DFT results

According to transition-state theory on rev-vdW-DF2//r²SCAN+rVV10 (no better than guessing on published processes), the initial uptake of HfI4 after the inhibitor 3-hexyne (100 Pa; a full layer wherever it stays) on bare Cu(111) as against amorphous SiO₂ with 4.1 × 10¹⁴ OH/cm² (10 Pa precursor partial pressure) (remark: this method missed its lab check on sticking probabilities; first steps on ideal surfaces, not a film's selectivity; one patch of a glass that a learned potential made; the reference surface relaxed to a lower form; the slab has a lower form; this approach missed its lab check on selectivity; uptake on Cu(111) is rough) has a log10 of the relative uptake rate on Cu(111) versus SiO₂ at 150 °C of 0.0 and a log10 of the relative uptake rate on Cu(111) versus SiO₂ at 350 °C of -0.8.